Simulation summary

formula & space group & case & functional & volume per atom [A^3/atom] \\
\hline
Hf₆Bi₂As & P6̄2m, No. 189 & - & r²SCAN+SOC & 21.6 \\
hexagonal Ni₃In & - & under 4 GPa pressure & GGA-PBEsol & 12.2 \\
HgPb₃Se₂Te₂ & Cmmm, No. 65 & - & TPSS & 31.0 \\
PuGe & Pnma, No. 62 & - & GGA-PBEsol & 22.1 \\